formula; symmetry; system; functional; remark; ⟨τph⁻¹⟩ (0.5 THz, 300 K) [ns⁻¹]; ⟨τph⁻¹⟩ (1.5 THz, 300 K) [ns⁻¹]; ⟨τph⁻¹⟩ (2 THz, 300 K) [ns⁻¹]; ⟨τph⁻¹⟩ (3 THz, 300 K) [ns⁻¹]
ZnInGaO4; R3m; ordered model; r²SCAN + 3- and 4-phonon and isotope scattering; "not checked against measurements; the real, disordered material conducts heat much less well"; 1.7; 22; 37; 130